Simulation summary

The (100) surface of In2Ga3As5 in C2 (9.2 Å film) was studied in PBEsol, where its ionization energy equals 4.7 eV.